evGW@r²SCAN run on Zr3Pd4Bi4 (space group No. 121) finished: calculated energy band gap = 0.68 eV
DFT (LDA) run on GaAl6BN8 (space group P-4m2) finished: calculated energy band gap = 3.16 eV